Relaxed structures from a DFT study of Ge on Al's site at the threading mixed (a+c) dislocation in AlN (P63mc)

They can include metastable forms and reference structures, such as a clean host or a free molecule. Learned potentials proposed many of the starting structures, and made any amorphous part.

The defect in the dipole's cell (Al335GeN336, charge -1), relaxed in r2SCAN:
672
Lattice="18.421 -18.8895 1.8583 18.7425 18.8895 -2.6399 0 0 9.9566" pbc="T T T"
N 16.728 11.736 -1.455
N 22.906 11.653 -1.53
Al 27.489 7.228 -1.394
N 19.848 11.696 -1.404
Al 25.941 9.849 -1.257
Al 13.488 9.966 -1.193
N 18.56 14.419 -1.188
N 21.602 14.373 -1.25
N 15.535 14.454 -1.186
Al 24.437 7.203 -1.073
Al 26.071 4.57 -1.041
Al 15.107 7.217 -1.015
Al 22.879 9.869 -0.988
Al 24.471 12.518 -1.003
Al 18.258 7.219 -0.888
Al 21.368 7.201 -0.908
Al 16.657 9.923 -0.939
Al 19.79 9.895 -0.88
Al 15.167 12.646 -0.885
N 20.429 17.102 -0.929
N 17.354 17.167 -0.878
Al 27.886 2.01 -0.774
Al 16.831 4.524 -0.808
Al 19.956 4.522 -0.776
Al 23.037 4.516 -0.846
Al 18.316 12.602 -0.763
Al 21.419 12.569 -0.799
Al 24.842 1.841 -0.69
Al 34.538 1.05 -0.573
Al 31.393 1.275 -0.637
Al 18.676 1.824 -0.59
Al 21.763 1.819 -0.617
Al 29.607 -0.533 -0.537
Al 17.079 15.337 -0.482
Al 20.126 15.287 -0.527
Al 26.656 -0.821 -0.435
N 31.877 4.688 -0.265
Al 18.942 18.018 -0.218
Al 28.56 -3.501 -0.065
Al 9.449 0.456 -0.071
Al 33.417 3.724 -0.055
N 7.097 4.407 -0.018
Al 6.566 0.778 0.066
Al 3.514 0.869 0.087
Al 13.179 -3.682 0.24
N 8.829 7.082 0.276
Al 30.299 -6.14 0.366
Al 5.436 3.535 0.395
N 28.99 4.629 0.353
N 10.392 9.885 0.392
N 10.377 4.264 0.467
N 27.442 7.243 0.485
N 8.731 -4.673 0.647
Al 8.625 3.433 0.598
N 11.964 7.111 0.625
N 25.901 9.877 0.628
Al 11.769 -6.377 0.72
Al 7.192 6.201 0.687
N 13.516 9.948 0.726
N 7.181 -7.282 0.806
Al 30.564 3.86 0.773
N 26.058 4.55 0.841
N 24.417 7.206 0.814
Al 29.02 6.389 0.908
N 15.125 7.202 0.899
N 22.855 9.887 0.904
N 24.419 12.558 0.885
Al 10.257 -9.027 0.991
Al 10.283 -3.878 1.014
N 32.748 -1.443 1.029
N 13.678 4.414 0.95
N 23.045 4.506 1.047
Al 10.364 6.124 1.02
N 18.269 7.215 1.017
N 21.367 7.201 0.988
N 16.666 9.935 0.97
N 19.782 9.908 1.019
N 15.152 12.669 1.019
Al 32.547 -3.287 1.065
N 27.933 1.938 1.113
N 16.852 4.502 1.1
N 19.972 4.51 1.124
Al 27.474 8.998 1.055
N 18.291 12.626 1.141
N 21.381 12.598 1.098
Al 8.751 -6.42 1.217
N 5.845 -4.582 1.185
N 24.865 1.818 1.209
Al 11.932 8.976 1.152
N 29.591 -0.565 1.342
N 34.533 1.078 1.334
N 31.411 1.412 1.261
N 12.503 1.614 1.323
N 15.604 1.768 1.305
N 18.696 1.806 1.312
N 21.783 1.804 1.283
Al 25.985 6.337 1.317
Al 13.496 11.797 1.308
Al 27.63 3.73 1.401
Al 13.555 6.266 1.399
Al 15.068 9.039 1.445
Al 24.411 8.98 1.382
N 20.043 15.325 1.371
N 16.936 15.366 1.408
N 7.809 -1.973 1.51
N 20.511 -0.904 1.512
N 23.591 -0.9 1.484
N 26.664 -0.849 1.46
Al 12.16 3.445 1.529
Al 22.928 6.303 1.546
N 4.751 -1.838 1.628
N 11.321 -1.334 1.633
N 14.349 -0.992 1.632
N 17.43 -0.914 1.558
Al 24.616 3.625 1.635
Al 16.71 6.325 1.589
Al 19.836 6.316 1.633
Al 18.217 9.022 1.588
Al 21.332 8.99 1.563
Al 22.916 11.65 1.559
Al 16.684 11.741 1.626
N 22.329 -14.39 1.72
N 19.219 -14.329 1.748
Al 7.401 -3.753 1.745
N 19.226 -3.61 1.739
N 22.313 -3.617 1.7
N 25.43 -3.595 1.733
Al 34.336 -0.746 1.728
Al 15.319 3.59 1.707
Al 21.547 3.612 1.744
Al 19.83 11.691 1.674
N 18.875 18.058 1.679
N 28.628 -3.504 1.847
Al 31.345 -0.513 1.825
N 9.42 0.486 1.792
Al 18.447 3.62 1.766
N 33.391 3.8 1.815
Al 21.562 14.356 1.835
Al 15.226 14.482 1.764
N 16.16 -14.259 1.916
N 20.931 -11.687 1.874
N 24.074 -11.745 1.918
N 22.538 -9.025 1.915
N 20.923 -6.317 1.856
N 24.041 -6.328 1.87
N 16.166 -3.631 1.86
Al 23.367 0.914 1.916
Al 26.468 0.977 1.855
Al 29.559 1.326 1.905
Al 18.465 14.395 1.888
Al 18.864 -17.965 1.989
N 17.836 -11.641 1.986
N 19.423 -8.991 1.956
N 25.679 -9.044 2.014
N 17.834 -6.306 1.956
N 27.186 -6.284 2.004
Al 4.423 -3.646 2.007
N 6.573 0.816 1.956
Al 14.127 0.839 2.004
N 3.529 0.897 1.986
Al 17.193 0.903 1.98
Al 20.276 0.909 1.959
N 16.34 -8.977 2.139
N 13.152 -3.758 2.106
Al 25.183 -1.772 2.145
Al 28.296 -1.671 2.124
Al 33.039 2.02 2.071
Al 20.381 17.077 2.145
Al 20.739 -15.294 2.234
N 14.775 -6.34 2.19
Al 19.008 -1.799 2.194
Al 22.089 -1.8 2.155
Al 11.179 0.525 2.176
Al 17.301 17.128 2.196
Al 17.677 -15.238 2.329
N 14.77 -11.603 2.269
N 30.388 -6.177 2.287
Al 15.943 -1.821 2.277
Al 9.492 -1.481 2.339
Al 6.36 -1.018 2.295
N 5.456 3.568 2.302
Al 22.472 -12.62 2.424
Al 17.731 -4.504 2.446
Al 20.795 -4.507 2.355
Al 23.902 -4.504 2.353
Al 27.07 -4.434 2.441
Al 12.9 -1.968 2.397
Al 3.269 -0.924 2.367
Al 19.376 -12.576 2.464
Al 20.977 -9.904 2.505
Al 24.095 -9.937 2.531
N 13.266 -8.974 2.463
Al 19.396 -7.199 2.516
Al 22.492 -7.216 2.467
Al 25.628 -7.207 2.543
N 8.642 3.437 2.49
N 30.426 3.733 2.543
Al 17.898 -9.877 2.626
N 11.717 -6.345 2.598
N 7.214 6.212 2.596
Al 16.319 -12.529 2.665
N 11.726 -11.599 2.689
Al 27.236 -9.959 2.707
Al 16.341 -7.201 2.696
Al 14.717 -4.551 2.656
Al 8.201 1.596 2.654
Al 5.122 1.741 2.671
Al 2.044 1.803 2.69
Al 28.785 -7.134 2.755
N 10.153 -3.663 2.784
Al 31.966 4.621 2.849
N 28.958 6.361 2.789
Al 14.84 -9.853 2.895
N 10.206 -9 2.872
Al 30.347 -4.339 2.89
N 32.161 -3.449 2.923
N 10.418 6.118 2.943
N 27.426 8.976 2.939
Al 13.297 -7.211 3.021
Al 7.098 4.369 3.045
Al 13.297 -12.48 3.067
N 8.693 -6.365 3.096
Al 11.709 -4.558 3.114
N 11.97 8.953 3.07
N 25.931 6.307 3.204
N 13.528 11.806 3.226
Al 11.788 -9.858 3.283
N 27.53 3.663 3.267
N 13.586 6.246 3.31
Al 8.797 7.072 3.337
N 24.374 8.964 3.271
N 12.143 3.45 3.422
N 22.888 6.281 3.441
N 15.091 9.034 3.356
N 22.901 11.655 3.449
Al 10.266 -7.254 3.464
N 24.551 3.588 3.528
Al 29.095 4.613 3.473
N 16.708 6.31 3.494
N 19.813 6.301 3.533
N 18.215 9.027 3.491
N 21.314 8.985 3.459
Al 10.351 9.876 3.456
N 16.697 11.779 3.536
N 7.295 -3.667 3.61
N 34.232 -0.769 3.611
N 15.3 3.566 3.613
N 21.499 3.583 3.643
Al 10.417 4.295 3.551
Al 27.488 7.229 3.584
N 19.836 11.705 3.574
N 31.314 -0.561 3.696
N 18.414 3.594 3.67
Al 11.947 7.13 3.686
Al 25.94 9.85 3.722
N 21.582 14.377 3.727
N 15.272 14.604 3.741
Al 8.846 -4.63 3.766
N 23.314 0.88 3.817
N 26.416 0.942 3.758
N 29.522 1.277 3.793
Al 13.486 9.972 3.79
N 18.5 14.43 3.783
N 18.875 -17.938 3.892
Al 7.225 -7.264 3.904
N 4.344 -3.599 3.898
N 14.1 0.802 3.899
N 17.157 0.869 3.88
N 20.23 0.877 3.86
N 33.018 2.047 3.948
Al 26.07 4.569 3.937
Al 24.436 7.203 3.905
N 25.129 -1.804 4.047
N 28.225 -1.709 4.027
Al 13.654 4.461 4.011
Al 15.106 7.221 3.963
Al 16.643 9.947 4.036
Al 22.877 9.87 3.99
Al 24.469 12.518 3.976
N 20.412 17.106 4.044
N 20.753 -15.269 4.136
N 18.962 -1.833 4.092
N 22.041 -1.832 4.056
Al 32.623 -1.721 4.112
N 11.159 0.553 4.051
Al 23.036 4.517 4.132
Al 18.254 7.227 4.089
Al 21.366 7.204 4.07
Al 19.785 9.901 4.097
Al 15.119 12.729 4.069
N 17.333 17.182 4.093
N 17.678 -15.21 4.224
N 15.899 -1.861 4.173
N 9.433 -1.377 4.239
N 6.298 -0.964 4.197
Al 27.89 2.006 4.199
Al 16.831 4.526 4.17
Al 19.955 4.524 4.202
Al 18.305 12.614 4.221
Al 21.414 12.571 4.179
N 22.479 -12.601 4.326
Al 5.848 -4.602 4.284
N 17.682 -4.534 4.338
N 20.751 -4.532 4.253
N 23.848 -4.532 4.255
N 26.957 -4.478 4.342
N 12.88 -2.024 4.276
N 3.206 -0.877 4.266
Al 31.391 1.228 4.333
Al 24.84 1.842 4.287
N 19.371 -12.558 4.36
N 20.965 -9.899 4.404
N 24.095 -9.94 4.438
N 19.364 -7.211 4.411
N 22.469 -7.229 4.37
Al 34.486 0.988 4.385
Al 12.504 1.683 4.393
Al 15.588 1.8 4.379
Al 18.675 1.825 4.388
Al 21.761 1.82 4.361
Al 20.1 15.291 4.444
N 17.873 -9.871 4.517
N 25.611 -7.234 4.453
N 14.652 -4.588 4.539
Al 26.638 -0.822 4.539
Al 29.57 -0.547 4.455
N 8.148 1.659 4.544
Al 16.997 15.357 4.454
Al 17.396 -17.017 4.625
N 16.302 -12.506 4.55
N 27.247 -9.99 4.621
N 16.295 -7.215 4.584
N 29.987 -4.499 4.639
Al 7.751 -2.045 4.609
Al 17.415 -0.889 4.636
Al 20.49 -0.886 4.59
Al 23.567 -0.881 4.563
N 1.994 1.844 4.589
N 5.078 1.787 4.569
N 28.761 -7.226 4.665
Al 4.711 -1.868 4.707
Al 11.292 -1.212 4.729
Al 14.336 -0.948 4.708
N 31.882 4.677 4.714
Al 19.253 -14.366 4.833
Al 22.348 -14.42 4.794
N 14.8 -9.858 4.78
Al 19.212 -3.594 4.819
Al 22.286 -3.601 4.776
Al 25.376 -3.578 4.801
Al 18.931 18.02 4.766
N 13.255 -12.489 4.944
N 13.238 -7.238 4.904
Al 20.916 -6.306 4.934
Al 24.022 -6.315 4.942
Al 16.166 -3.605 4.946
Al 28.498 -3.524 4.914
Al 9.447 0.455 4.909
Al 33.417 3.699 4.919
Al 16.217 -14.302 5.009
Al 24.068 -11.756 4.987
Al 20.945 -11.7 4.953
Al 19.435 -8.99 5.037
Al 22.533 -9.023 4.989
Al 17.841 -6.294 5.041
N 11.623 -4.638 4.981
Al 6.561 0.778 5.044
N 7.095 4.405 4.96
Al 17.871 -11.656 5.074
Al 25.659 -9.043 5.08
Al 27.156 -6.268 5.06
Al 3.504 0.868 5.066
N 11.741 -9.879 5.164
Al 16.368 -8.976 5.228
Al 13.179 -3.681 5.218
N 10.208 -7.284 5.343
Al 14.797 -6.321 5.285
N 28.998 4.623 5.334
N 8.826 7.076 5.254
Al 14.826 -11.624 5.363
Al 30.263 -6.174 5.354
Al 5.432 3.534 5.373
N 10.377 4.264 5.446
N 10.378 9.868 5.372
N 27.445 7.239 5.464
Al 13.31 -8.987 5.557
N 8.728 -4.672 5.626
Al 8.624 3.432 5.576
N 11.966 7.113 5.604
N 25.904 9.874 5.606
Al 11.769 -6.377 5.698
Al 30.571 3.838 5.747
Al 7.189 6.197 5.666
N 13.521 9.962 5.709
Al 11.786 -11.628 5.788
N 7.178 -7.281 5.784
N 26.057 4.551 5.818
N 24.418 7.205 5.792
N 13.678 4.415 5.929
Al 29.024 6.384 5.886
N 15.125 7.204 5.877
N 16.665 9.939 5.943
N 22.857 9.884 5.882
N 24.425 12.556 5.863
Al 10.257 -9.026 5.97
Al 10.281 -3.879 5.992
N 32.663 -1.567 6.041
N 23.045 4.505 6.025
Al 10.364 6.123 5.998
N 18.268 7.216 5.993
N 21.367 7.2 5.965
Al 27.476 8.996 6.033
N 19.786 9.904 5.996
N 15.18 12.74 5.989
N 27.931 1.94 6.087
N 16.852 4.503 6.078
N 19.972 4.51 6.102
Al 11.933 8.98 6.129
N 18.312 12.625 6.125
N 21.391 12.595 6.076
Al 8.749 -6.421 6.195
N 5.837 -4.58 6.164
N 31.4 1.418 6.225
N 24.862 1.819 6.187
N 29.561 -0.558 6.335
N 34.501 1.073 6.281
N 12.502 1.614 6.301
N 15.604 1.768 6.283
N 18.695 1.806 6.29
N 21.781 1.804 6.261
Al 25.986 6.336 6.296
Al 13.518 11.82 6.288
N 20.103 15.33 6.34
N 26.643 -0.845 6.436
Al 27.629 3.731 6.375
Al 13.555 6.267 6.377
Al 15.069 9.041 6.423
Al 24.413 8.978 6.361
N 17.104 15.388 6.351
N 17.337 -16.989 6.518
N 7.806 -1.972 6.487
N 17.429 -0.914 6.536
N 20.507 -0.904 6.491
N 23.582 -0.9 6.463
Al 12.159 3.445 6.507
Al 22.929 6.302 6.525
Al 21.335 8.987 6.541
Al 22.923 11.646 6.537
N 4.744 -1.837 6.605
N 11.321 -1.333 6.611
N 14.348 -0.992 6.61
Al 24.616 3.626 6.614
Al 16.71 6.326 6.567
Al 19.836 6.316 6.61
Al 18.218 9.022 6.563
Al 16.696 11.739 6.59
N 22.324 -14.393 6.698
N 19.211 -14.338 6.727
Al 7.397 -3.753 6.722
N 19.222 -3.611 6.717
N 22.301 -3.617 6.678
N 25.393 -3.599 6.709
Al 32.387 -3.301 6.726
Al 34.301 -0.755 6.675
Al 15.319 3.59 6.685
Al 18.447 3.62 6.744
Al 21.546 3.612 6.722
Al 19.843 11.682 6.653
N 18.921 18.07 6.662
N 20.919 -6.318 6.834
N 24.031 -6.331 6.849
N 16.165 -3.631 6.838
N 28.47 -3.499 6.821
Al 31.321 -0.505 6.787
N 9.419 0.486 6.771
Al 26.463 0.981 6.833
N 33.39 3.794 6.792
Al 21.596 14.352 6.812
N 16.155 -14.269 6.893
N 20.928 -11.69 6.852
N 24.071 -11.749 6.896
N 19.422 -8.993 6.934
N 22.534 -9.028 6.893
N 17.832 -6.307 6.935
N 6.57 0.817 6.933
Al 20.275 0.909 6.937
Al 23.364 0.915 6.895
Al 29.552 1.339 6.893
Al 18.558 14.396 6.862
Al 15.53 14.499 6.887
Al 18.846 -17.976 6.97
N 17.834 -11.645 6.965
N 25.673 -9.052 6.992
N 27.166 -6.294 6.979
Al 4.414 -3.646 6.983
Al 14.127 0.839 6.982
N 3.523 0.898 6.963
Al 17.193 0.903 6.959
N 16.339 -8.979 7.117
N 13.153 -3.758 7.084
Al 22.083 -1.801 7.134
Al 25.17 -1.774 7.125
Al 28.259 -1.656 7.109
Al 33.033 2.015 7.057
Al 20.411 17.077 7.124
Al 20.734 -15.298 7.212
N 14.77 -11.606 7.247
N 14.775 -6.341 7.168
Al 19.006 -1.799 7.172
Al 11.179 0.525 7.154
Al 17.35 17.147 7.163
Al 17.666 -15.255 7.305
N 30.32 -6.254 7.275
Al 20.788 -4.508 7.334
Al 23.88 -4.507 7.333
Al 15.942 -1.821 7.256
Al 9.491 -1.48 7.316
Al 6.357 -1.018 7.272
Al 3.262 -0.923 7.344
N 5.455 3.568 7.28
Al 19.372 -12.582 7.442
Al 22.469 -12.623 7.403
N 13.267 -8.976 7.441
Al 22.486 -7.219 7.446
Al 17.728 -4.505 7.424
Al 26.995 -4.455 7.434
Al 12.899 -1.968 7.375
Al 20.974 -9.907 7.484
Al 24.091 -9.942 7.51
Al 19.394 -7.201 7.494
Al 25.613 -7.218 7.518
N 8.64 3.437 7.468
N 30.429 3.726 7.521
Al 16.318 -12.537 7.642
Al 17.896 -9.88 7.604
N 11.718 -6.346 7.577
Al 14.716 -4.552 7.634
Ge 30.26 -4.301 7.597
Al 8.199 1.596 7.632
Al 5.119 1.741 7.649
N 7.214 6.213 7.574
N 11.728 -11.603 7.667
Al 27.228 -9.971 7.687
Al 16.34 -7.203 7.674
Al 28.741 -7.171 7.75
Al 2.039 1.804 7.668
N 10.208 -9.002 7.85
N 10.156 -3.664 7.761
Al 31.966 4.62 7.825
N 28.959 6.359 7.767
Al 14.84 -9.856 7.873
N 10.418 6.12 7.921
N 27.427 8.975 7.917
Al 13.299 -12.488 8.044
Al 13.298 -7.213 7.999
Al 7.098 4.371 8.024
N 11.972 8.956 8.045
N 8.696 -6.367 8.074
Al 11.711 -4.559 8.091
N 27.529 3.663 8.242
N 25.932 6.306 8.182
N 24.376 8.963 8.25
N 13.554 11.807 8.196
Al 11.79 -9.862 8.261
N 13.586 6.245 8.288
Al 8.799 7.076 8.317
N 15.095 9.029 8.334
Al 10.268 -7.256 8.442
N 12.143 3.451 8.4
Al 29.095 4.611 8.449
N 22.89 6.279 8.42
N 21.319 8.982 8.438
Al 10.358 9.886 8.439
N 32.696 -3.151 8.549
N 24.552 3.587 8.507
Al 10.417 4.296 8.529
N 16.709 6.308 8.473
N 19.816 6.297 8.511
N 18.225 9.013 8.468
N 7.304 -3.667 8.587
N 34.369 -0.634 8.557
N 31.355 -0.484 8.65
N 15.299 3.566 8.592
N 18.415 3.593 8.649
N 21.5 3.581 8.621
Al 8.852 -4.631 8.743
N 26.419 0.941 8.736
Al 11.947 7.131 8.663
N 20.232 0.876 8.838
N 23.316 0.879 8.796
N 29.522 1.298 8.78
N 18.864 -17.938 8.87
Al 7.229 -7.267 8.881
N 4.366 -3.599 8.873
N 14.101 0.802 8.877
N 17.158 0.868 8.858
N 33.038 2.073 8.944
N 22.046 -1.832 9.035
N 25.143 -1.804 9.028
N 28.254 -1.697 9.006
N 11.161 0.553 9.028
Al 13.653 4.461 8.989
N 20.751 -15.269 9.114
N 18.965 -1.833 9.071
Al 32.798 -1.453 9.111
N 17.673 -15.214 9.197
N 20.755 -4.532 9.233
N 23.862 -4.529 9.238
N 15.9 -1.861 9.152
N 9.437 -1.378 9.217
N 6.308 -0.963 9.174
N 3.225 -0.874 9.243
N 19.37 -12.559 9.337
N 22.479 -12.601 9.304
N 22.472 -7.228 9.348
Al 5.862 -4.604 9.261
N 17.684 -4.534 9.317
N 26.995 -4.472 9.341
N 12.881 -2.024 9.254
N 20.965 -9.899 9.383
N 24.097 -9.938 9.417
N 19.365 -7.211 9.39
N 25.617 -7.231 9.431
Al 12.505 1.683 9.371
Al 15.588 1.8 9.358
N 16.301 -12.508 9.528
N 17.873 -9.872 9.495
N 14.653 -4.588 9.517
N 30.102 -4.431 9.505
Al 23.575 -0.882 9.542
N 8.152 1.66 9.522
N 5.085 1.789 9.547
Al 17.378 -17.023 9.594
N 27.25 -9.984 9.602
N 16.295 -7.216 9.562
Al 7.757 -2.047 9.587
Al 17.416 -0.89 9.615
Al 20.494 -0.887 9.569
N 2.009 1.85 9.566
N 28.773 -7.2 9.661
Al 4.724 -1.869 9.684
Al 11.293 -1.212 9.707
Al 14.337 -0.948 9.686
Al 19.249 -14.368 9.809
Al 22.346 -14.419 9.773
N 14.8 -9.858 9.758
Al 19.215 -3.594 9.797
Al 22.293 -3.601 9.756
Al 25.396 -3.575 9.788
N 13.255 -12.491 9.921
Al 20.944 -11.7 9.931
N 13.239 -7.238 9.883
Al 20.918 -6.306 9.913
Al 24.025 -6.314 9.922
Al 16.167 -3.605 9.924
Al 16.215 -14.305 9.986
Al 24.069 -11.755 9.966
Al 19.435 -8.99 10.016
Al 22.534 -9.022 9.968
Al 17.841 -6.294 10.019
N 11.624 -4.638 9.959
Al 17.87 -11.657 10.051
N 11.741 -9.88 10.142
Al 25.66 -9.04 10.061
Al 27.157 -6.265 10.053
Al 16.368 -8.976 10.207
Al 14.826 -11.625 10.341
N 10.209 -7.285 10.321
Al 14.797 -6.321 10.263
Al 13.311 -8.987 10.536
Al 11.787 -11.629 10.766
N 17.369 -16.956 11.493
